bilayer of WSSe (Se-W-S from the bottom) on MoSSe (Se-Mo-S from the bottom) in AbA CaC stacking, sites lettered from the bottom, anions in capitals, strained to a common lattice by optB86b-vdW (remark: not checked against measurements; sensitive to the choice of valence shells) → relative energy with respect to AbA BcB stacking -8.36 meV per unit cell, interlayer distance between facing atomic planes 3.082 Å
bilayer of MoSSe (S-Mo-Se from the bottom) on MoSe2 midway between AbA BcB and AbA CaC stacking, sites lettered from the bottom, anions in capitals, strained to a common lattice by HSE06-D3(BJ) on r2SCAN+rVV10 geometries (remark: not checked against measurements; sensitive to the layer spacing, which this method didn't relax) → relative energy with respect to AbA BcB stacking 31.93 meV per unit cell
parallel-stacked bilayer WS<sub>2</sub> at the midpoint of the sliding path from AbA BcB to AbA CaC, sites lettered from the bottom, anions in capitals by HSE06-D3(BJ) on r2SCAN+rVV10 geometries (remark: not checked against measurements; sensitive to the layer spacing, which this method didn't relax) → relative energy with respect to AbA BcB stacking 25.41 meV per unit cell
H-MoSTe/MoSe<sub>2</sub> heterobilayer with AbA CaC stacking (top layer S-Mo-Te from the bottom up), sites lettered from the bottom, anions in capitals, strained to a common lattice by HSE06-D3(BJ) on r2SCAN+rVV10 geometries (remark: not checked against measurements; sensitive to the layer spacing, which this method didn't relax) → relative energy with respect to AbA BcB stacking 12.95 meV per unit cell
a bilayer of WSSe (S-W-Se from the bottom) on WSSe (Se-W-S from the bottom) midway between AbA BcB and AbA CaC stacking, sites lettered from the bottom, anions in capitals by LDA (remark: not checked against measurements) → relative energy with respect to AbA BcB stacking 19.24 meV per unit cell, interlayer distance between facing atomic planes 3.033 Å
R<sub>h</sub>^h-stacked bilayer MoSe<sub>2</sub> (AbA AbA), at -1% biaxial strain, sites lettered from the bottom, anions in capitals by r2SCAN+rVV10 (remark: not checked against measurements) → relative energy with respect to AbA BcB stacking 68.82 meV per unit cell, interlayer distance between facing atomic planes 3.869 Å
bilayer of MoSSe (S-Mo-Se from the bottom) on MoSSe (Se-Mo-S from the bottom) in AbA AbA stacking, sites lettered from the bottom, anions in capitals by optB86b-vdW (remark: not checked against measurements; sensitive to the choice of valence shells) → relative energy with respect to AbA BcB stacking 75.83 meV per unit cell, interlayer distance between facing atomic planes 3.623 Å
bilayer of MoSSe (Se-Mo-S from the bottom) on WSe2 midway between AbA BcB and AbA CaC stacking, sites lettered from the bottom, anions in capitals, strained to a common lattice by HSE06-D3(BJ) on r2SCAN+rVV10 geometries (remark: not checked against measurements; sensitive to the layer spacing, which this method didn't relax) → relative energy with respect to AbA BcB stacking 27.40 meV per unit cell
parallel bilayer of H-MoTe2 with its upper layer shifted 5/12 of the cell's long diagonal from AbA AbA stacking, at +2% biaxial strain, sites lettered from the bottom, anions in capitals, AbA BcB is at 1/3 by r2SCAN+rVV10 (remark: not checked against measurements) → relative energy with respect to AbA BcB stacking 11.81 meV per unit cell, interlayer distance between facing atomic planes 3.593 Å, electrostatic potential offset between vacuum plateaus (top minus bottom) -39.4 mV
parallel-stacked bilayer WSe<sub>2</sub> at the midpoint of the sliding path from AbA BcB to AbA CaC, at +4% biaxial strain, sites lettered from the bottom, anions in capitals by HSE06-D3(BJ) on r2SCAN+rVV10 geometries (remark: not checked against measurements; sensitive to the layer spacing, which this method didn't relax) → relative energy with respect to AbA BcB stacking 30.90 meV per unit cell
H-MoSTe/WSe<sub>2</sub> heterobilayer with AbA CaC stacking (top layer S-Mo-Te from the bottom up), sites lettered from the bottom, anions in capitals, strained to a common lattice by r2SCAN+rVV10 (remark: not checked against measurements) → relative energy with respect to AbA BcB stacking 7.78 meV per unit cell, interlayer distance between facing atomic planes 3.157 Å, electrostatic potential offset between vacuum plateaus (top minus bottom) 1474.8 mV, frequency of the shearing vibration between rigid layers 14.8 1/cm, out-of-plane rigid-layer mode frequency 27.5 1/cm, electron transfer between the layers (positive when the upper layer gains electrons) 1.84 ×10¹² cm⁻²
a parallel bilayer of MoS2 in AbA AbA stacking, at -1% biaxial strain, sites lettered from the bottom, anions in capitals by optB86b-vdW (remark: not checked against measurements; sensitive to the choice of valence shells) → relative energy with respect to AbA BcB stacking 66.18 meV per unit cell, interlayer distance between facing atomic planes 3.642 Å
H-WSTe/WSe<sub>2</sub> heterobilayer with AbA CaC stacking (top layer S-W-Te from the bottom up), sites lettered from the bottom, anions in capitals, strained to a common lattice by rev-vdW-DF2 (remark: not checked against measurements; sensitive to the choice of valence shells) → relative energy with respect to AbA BcB stacking 8.35 meV per unit cell, interlayer distance between facing atomic planes 3.086 Å
a bilayer of WSSe (Se-W-S from the bottom) on WSe2 midway between AbA BcB and AbA CaC stacking, sites lettered from the bottom, anions in capitals, strained to a common lattice by HSE06-D3(BJ) on r2SCAN+rVV10 geometries (remark: not checked against measurements; sensitive to the layer spacing, which this method didn't relax) → relative energy with respect to AbA BcB stacking 26.63 meV per unit cell